According to B3LYP-D4/C-PCM, the second transition state in the aqueous cleavage of the Si-H bond of SiH(SiH3)2-H (a cluster model of silicon) by HF2⁻ (3 further explicit waters, etchant at 1 mol/L, associative path; at this point: Si-H breaks and H transfer) has a Si-H bond distance (bond to the leaving group) of 1.853 Å and an imaginary frequency magnitude of 143 1/cm.
At the r2SCAN+rVV10 level, a threefold-coordinated Ga atom with one dangling bond and three As neighbours, near the interface between HfO2 and GaAs(110) (1.0 Å into the GaAs from interface 1, the upper (110) face of GaAs against HfO2, total charge 0, reaction: Ga• + H2 → Ga-H + H) (remark: one path at one site in one model; the H2 is bound to the site; the released atom ends up bonded, not free; not checked against measurements) shows an activation energy of the forward reaction of 0.72 eV.
At the r2SCAN (VASP) level, substitutional Zr on the Ge site at the (111) extrinsic stacking fault in Ge (germanium) (Fd-3m) (defect charge of 0) (remark: not checked against measurements; a lower structure may be missing) shows an E_seg at the site nearest the fault plane, negative for binding of -0.463 eV and a change in fault energy per 1% of sites, estimated for a dilute random solid solution of -25.0 mJ/m².
At the rev-vdW-DF2//r2SCAN+rVV10 level, the reaction O-H* + Hf(NMe2)4 → O-Hf(NMe2)3* + HNMe2 (Hf(NMe2)4 = tetrakis(dimethylamido)hafnium) at a full inhibitor layer of ethanol (bound by EtOH + OH* → C2H5O* + H2O; 4.5 per nm²), less one molecule per cell, on hydroxylated m-ZrO2(-111) with 4.5 bridging OH/nm² (1.33 nm² periodic slab model) (remark: not checked against measurements) shows a transition-state energy referenced to the reactants at infinite separation of -0.63 eV, an activation barrier relative to the adsorbed state of 0.11 eV, a ΔETS, inhibited minus uninhibited surface, each at its best site of 1.25 eV, a ΔEr for forming the adsorbed products from the non-interacting reactants of -1.64 eV and a reaction energy including product desorption, relative to the separated reactants of -1.05 eV.
At the ωB97M-V/SMD//B3LYP-D4 level, aqueous Si–N cleavage of the Si(NH2)3-NHSi(OH)3 cluster model of SiN_x with water as the reactant and H3PO4 as the promoter (associative pathway, 3 additional explicit waters, etchant concentration 1 mol/L) (remark: this method missed its lab check) shows a ΔG(INT7) vs. separated reactants (adduct, 25 °C) of -72.4 kJ/mol, a Gibbs energy of the eighth transition state relative to the separated reactants (H transfer, 25 °C) of -46.9 kJ/mol, a Gibbs energy of the eighth intermediate relative to the separated reactants (adduct, 25 °C) of -47.3 kJ/mol, a Gibbs energy of the ninth transition state relative to the separated reactants (H transfer, 25 °C) of -32.1 kJ/mol, a Gibbs energy of the ninth intermediate relative to the separated reactants (adduct, 25 °C) of -39.6 kJ/mol and a Gibbs energy of the tenth transition state relative to the separated reactants (Si-N breaks, 25 °C) of -21.8 kJ/mol.
According to vdW-DF2, MoCl5 on unpassivated TiN(100) (non-dissociative adsorption, θ = 0.86 nm⁻²) (remark: the same calculation in r2SCAN+rVV10 missed its lab check) has an adsorbate binding energy Eb (more negative = stronger binding) of -5.15 eV.
According to rev-vdW-DF2, the band of the bend of OH bonded to Hf and Si (mixed with the wag of NH2 bonded to Hf and N; 2 modes per cell) at the reacting site after the step O-HfCl3* + N2H4 → O-HfCl2(NHNH2)* + HCl (earlier: HfCl4 binds at O-H and loses Cl as HCl) on Q³ α-cristobalite SiO2(101) surface (4.9 SiOH nm⁻²) (slab model with a cell area of 1.6 nm²) (remark: such values missed their lab check in r2SCAN+rVV10; the product may have lower forms) has a harmonic vibrational frequency (intensity-weighted average) of 1033 1/cm.
According to DFT-r2SCAN, an O atom (bonded to 1 In, 1 Ga and 1 Zn; 2.85 Å from the defect) at interstitial H (charge -1; as H on metal; nearest metals Ga at 1.7 Å, Zn at 1.7 Å, In at 3.0 Å, Ga at 3.0 Å and In at 3.2 Å) in non-crystalline In–Ga–Zn oxide with [In]:[Ga]:[Zn] = 2:2:1 (remark: not checked against measurements; a learned potential made the glass; usually not the lowest form at this charge; includes a lasting rearrangement of the glass; without the cell's charged background, about 0.2 eV higher per unit of positive charge; with the core hole its sign may differ) has a ΔEB(O 1s, initial state) with respect to the pristine-film O average of -0.42 eV and a change in the atom's initial-state O 1s binding energy on introducing the defect of -0.27 eV.
According to ωB97M-V//ωB97X-D3(BJ), the gas-phase dissociative electron attachment e⁻ + EtNH2 → NHEt + H⁻ (parent molecule: ethylamine) (remark: not checked against measurements) has a reaction threshold energy from thermochemistry at 0 K of 3.42 eV.
According to r2SCAN+rVV10, the reaction PhCOOH → C7H5O2* + H* (by O-H scission; PhCOOH = benzoic acid) on bare Cu(111) slab (0.88 nm² periodic slab model) (remark: this method missed its lab check on barriers) has an activation barrier relative to the adsorbed state of 0.74 eV and a transition-state energy referenced to the reactants at infinite separation of -0.26 eV.
At the DFT-PBEsol level, wurtzite Al0.67Sc0.33N containing 16.7 at.% boron relative to total cations (film orientation (0001), +2% biaxial strain, Al24Sc16B8N48 simulation cell, one quasi-random structure) (remark: not checked against measurements) shows a longitudinal wave velocity along the c axis at constant electric displacement of 7.88 km/s.
At the optB88-vdW//rev-vdW-DF2 level, the reaction Al(iPr-amd)I* → AlI* + iPr-amd* on Al/Co-terminated CoAl(110) (iPr-amd: N,N'-diisopropylacetamidinate) (remark: this method puts whole depositions too far uphill; a bond is so stretched that an adsorbate may be little more than its pieces) shows a ΔE of reaction with adsorbates at infinite separation of 1.09 eV.
According to r2SCAN with HSE06 band edges, interstitial Fe in InAl7N8 (Cm) (an ordered alloy) (remark: a lower state may be missing; less sure for a partly filled d or f shell; an unsure finite-size correction; the host's gap may be too narrow) has a triple donor level (2+/3+) above Ev of 0.74 eV and a triple donor level (2+/3+) below Ec of 3.79 eV.
According to PBEsol ΔSCF on r2SCAN+rVV10 geometries, an Al atom (in C2H6AlO3; bonded to 2 C and O, and to 2 O of the surface) of the adsorbed product of the step O-AlMe2* + O3 → O-AlMe(CH2-OOOH)* (earlier: AlMe3 monomer binds at O-H and loses Me as CH4) on hydroxyl-terminated α-Al2O3(0001) at a bridging OH coverage of 15.3 nm⁻² (adsorbate coverage of 0.73 per nm²) (remark: not checked against measurements; the product may have lower forms) has an Al 2p3/2 binding energy shift relative to Al bonded to 3 C in gas-phase trimethylaluminum of -2.18 eV.
At the r2SCAN+rVV10 level, an anatase TiO2 supercell of 8 formula units with 4 Al and 4 Sb substituting for Ti (lowest-energy configuration found, relaxed to zero stress, space group P2/c) (remark: not checked against measurements) shows an average length of the bonds to aluminum of 1.906 Å, a minimum Al bond distance d_min of 1.861 Å, a CN_eff(Al) of 5.9, a maximum atomic displacement of Al relative to its ideal position of 0.08 Å, an average length of the bonds to antimony of 1.975 Å and a minimum Sb bond distance d_min of 1.932 Å.
According to RPBE, W on Ti's site in C54 TiSi2 (Fddd) (remark: not checked against measurements) has a minimum principal component of the elastic dipole tensor (positive = expansive) of -3.4 eV, an intermediate eigenvalue of the elastic dipole tensor (positive for lattice expansion) of -2.6 eV and a maximum eigenvalue of the elastic dipole tensor Pij (positive = expansive) of -2.3 eV.
At the B2GP-PLYP-D3(BJ)//ωB97X-D3(BJ) level, the dissociation of CH2FCl into CH2F and Cl in the gas phase (remark: not checked against measurements) shows a BDE at 0 K of 3.48 eV.
At the r2SCAN-D4//ωB97X-D3(BJ) level, the ligand redistribution Ir(CH2CHCH2)(CO)3(g) + SiH2Cl2(g) → IrCl(CO)3(g) + SiH2ClCH2CHCH2(g) (remark: not checked against measurements; part of the path wasn't followed, so the barrier may be higher) shows a Δ‡H at 298 K (singlet PES, referenced to separated reactants) of 112.4 kJ/mol.
At the DFT-r2SCAN level, a near-interface Si dangling bond with three C back-bonds at Al2O3/4H-SiC(0001) (in the 4H-SiC, 0.9 Å away from interface 1 with Al2O3, Si face (0001)) (remark: one site in one model; the same calculation in HSE06 failed its lab check) shows a (+1/0) charge transition level above the VBM of 4H-SiC of 1.13 eV and a (0/-1) charge transition level above the VBM of 4H-SiC of 2.14 eV.
According to ωB97X-D3(BJ), gaseous WF3Cl2⁺ (singlet, cation of: dichlorotrifluorotungsten) has a zero-point energy of 0.291 eV, a lowest harmonic vibrational wavenumber of 83 1/cm and a max. harmonic vib. freq. of 794 1/cm.
According to HSE06 on r2SCAN geometries, an In atom (bonded to 5 O; 3.98 Å from the defect) at an O vacancy (charge +2; the missing O was bonded to 2 In, 1 Ga and 1 Zn; nearest metals Zn at 2.0 Å, In at 2.2 Å, Ga at 2.3 Å, In at 2.6 Å and Zn at 3.1 Å) in amorphous In-Ga-Zn oxide (In:Ga:Zn = 4:2:3) (remark: such values missed their lab check, which had only other elements; a learned potential made the glass) has a ¹¹⁵In quadrupolar coupling constant C_Q of -371 MHz.
According to PBE0-D3(BJ), the gas-phase reaction Pt(CO)2 → Pt(CO) + CO has a reactant Pt-C distance to the leaving group of 1.888 Å, a total Mayer-Wiberg bond order to the leaving ligand of 0.88, a relaxed force constant of the bond that breaks of 293 N/m, a total Bader charge of the departing ligand in the reactant complex of -0.05 e and a De to unrelaxed fragments of 241 kJ/mol.
According to DFT-r2SCAN, Li and P co-doped wurtzite GaN (12.5% and 12.5% of cation sites, respectively) (σ = 0, single SQS configuration, Ga36Li6P6N48) (remark: not checked against measurements) has a longitudinal wave velocity along the c axis at constant electric displacement of 7.53 km/s.
At the DFT-r2SCAN level, a Ga-on-Li substitution in trigonal lithium niobate (remark: this charge state isn't settled) shows a Ga–O nearest-neighbour bond length for charge +1 of 1.93 Å and a Ga off-site displacement, q = +1 of 0.08 Å.
According to rev-vdW-DF2, CO2 on Mo(110) with one threefold-hollow O per two surface Mo atoms in a (2×1) arrangement (non-dissociative adsorption, θ = 0.89 nm⁻²) (remark: not checked against measurements) has an adsorbate binding energy Eb (more negative = stronger binding) of -0.37 eV.
At the HISS level, a three-coordinated Si dangling-bond site (all three neighbours Si) near the interface of Hf0.5Zr0.5O2/SiO2 on a Si(001) substrate (0.7 Å above the lower Si(001)/SiO2 interface, in the Si, interface 4) (remark: one site in one model; the same calculation in HSE06 failed its lab check) shows a defect effective U parameter centered on charge state 0 of 1.10 eV.
According to rev-vdW-DF2, Cl adsorbed on Si-terminated NiSi2(111) (Cl coverage 2.0 atoms/nm², lowest-energy site) has a Cl vibrational frequency (lowest of three modes, frozen lattice) of 60 1/cm, a second lowest of the three Cl normal-mode frequencies in a rigid host of 80 1/cm and a wavenumber ν̃ of the highest of three localised chlorine vibrations in a static lattice of 317 1/cm.
According to RPBE//rev-vdW-DF2, the reaction Rh(acac)(CO)2* → Rh(CH3C(O)CHC(CH2)O)(CO)2* + H* on Si-terminated MnP-type RhSi(011) (axes b < a < c) (acac: acetylacetonate) has a transition-state energy relative to the adsorbed reactant of 0.32 eV and a transition-state energy referenced to the vapor-phase reactant of -0.59 eV.
According to r2SCAN+rVV10, the tetragonal (P42/nmc) phase of ZrO2 doped with Er on 6.25% of cation sites, with 1.56% of the O sites vacant for charge compensation (lattice-matched to the polar phase's (111) plane under +2% biaxial strain, own minimum-energy orientation, cation disorder from a single Zr30Er2O63 SQS) (remark: not checked against measurements; the tetragonal cell is distorted, and is tetragonal only on average) has an average ion-clamped dielectric constant ε∞ of 4.97.
At the DFT-PBEsol level, polar orthorhombic (Pca21) ZrO2 with N on 1.56% of the anion sites and F on 1.56% of the anion sites (fully relaxed Zr32O62NF supercell, single-domain, x_1 along the long axis and x_3 along P, with P referenced to fluorite) (remark: not checked against measurements) shows a C44 of 81 GPa, a C55 of 84 GPa and a C66 of 118 GPa.
According to B3LYP-D4/C-PCM, the second transition state in the aqueous cleavage of the Si-Ge bond of SiH(SiH3)2-GeH3 (a cluster model of SiGe) by OH⁻ (3 further explicit waters, etchant at 1 mol/L, associative path; at this point: Si-Ge breaks) has a Si-Ge bond distance (bond to the leaving group) of 2.762 Å and an imaginary frequency magnitude of 97 1/cm.
According to DFT-PBEsol, a single vacancy next to substitutional N in diamond (carbon) (in the most stable geometry along its diffusion pathway) (remark: the same calculation in r2SCAN missed its lab check) has a minimum principal component of the elastic dipole tensor for q = 0 (positive = expansive) of -11.5 eV, an intermediate eigenvalue of the elastic dipole tensor in charge state 0 (positive for lattice expansion) of -0.9 eV and a maximum eigenvalue of the elastic dipole tensor Pij for q = 0 (positive = expansive) of 9.3 eV.